First-principles data

rutile RhO₂, (001) slab, 7.7 Å thin film; DFT (PBE); E_surf 2.04 J/m^2
In₅GaSe₆, two-dimensional (2D) nanosheet; DFT (PBEsol) (remark: doubtful: it includes the strain energy of another functional's geometry); formation enthalpy -0.47 eV atom⁻¹